Computed values

r²SCAN+D3(BJ) run on HfSSe in P3m1, #156, at 1.5 GPa finished: volume = 22.8 A^3/atom
DFT-r2SCAN run on CaSrS2O8 in P-3m1, #164 finished: minimum optical phonon frequency ω_min at the Γ point (imaginary modes negative) = -48.76 cm⁻¹
DFT-PBEsol run on La2Si2Te in R-3m finished: C33 = 130.2 GPa, C44 = 57.97 GPa, ħω_p (directional average) = 4.279 eV, free-carrier plasma energy in the ab plane = 5.169 eV, c-axis Drude plasma frequency = 1.226 eV, ρ × λ (directional average) = 18.63 10⁻¹⁶ Ω m²
DFT (LDA) run on HfZrGe2 (hafnium zirconium germanide) in P4/mmm, #123 finished: volume = 19.1 A^3/atom
DFT-r2SCAN run on SbB4P3As2 in R3m, at 6 GPa finished: DOS within ~0.2 eV of E_F = 0.100 states/eV per atom
DFT-PBEsol run on Zr-Ag-Sn compound ZrAgSn in F-43m, #216 finished: volume = 22.2 A^3/atom
DFT-r2SCAN run on Mg2HgZn5Se8 (magnesium mercury zinc selenide) in P3m1, #156, +3% uniaxial strain along [11-20], other dimensions held finished: E(ε) − E(0) = 5.884 meV per atom, stress along the uniaxial loading direction (positive for tension) = 2.514 GPa
DFT (LDA) run on Mg2CdZnO4 (magnesium cadmium zinc oxide) in R-3m, #166 finished: C33 = 326.2 GPa, C44 = 88.59 GPa, ν_H = 0.274, longitudinal sound speed in the polycrystalline material = 7.129 km/s, v_t (polycrystal) = 3.978 km/s, θ_D from the mean sound velocity = 611.9 K
HSE03 run on LiBaP (lithium barium phosphide) in P4/nmm, #129 finished: theoretical direct band gap = 0.692 eV
r²SCAN-L run on RbMgH2F in P4/mmm finished: ΔH_f = -1.35 eV atom⁻¹
DFT-HSE06 run on Ba2NiSbO6 in Fm-3m finished: volume = 12.8 A^3/atom
r²SCAN+rVV10 run on NaMnSb (sodium manganese antimonide) in P4/nmm, #129, -0.5% uniaxial strain along [100] finished: net magnetization = 0.00 μ_B/atom
DFT-PBEsol run on Re4CoNiSn6 in Immm finished: bulk modulus K = 161 GPa
DFT-PBEsol run on In5GaP6 (indium gallium phosphide) in P-4m2, #115 finished: hole conductivity effective mass (directional harmonic mean) = 0.130 m_e, G_VRH = 34.51 GPa, Young's modulus (Voigt–Reuss–Hill average) = 88.79 GPa, C11 = 122.2 GPa, C12 = 30.84 GPa
DFT-HSE06 run on Mg2CdZn3Se6 (magnesium cadmium zinc selenide) in P3m1, #156, on the lattice of Mg2CdZn3S6 finished: theoretical bandgap = 2.78 eV
DD-r²SCANH+SOC run on P2Te2O7 in C2/m finished: theoretical bandgap = 3.49 eV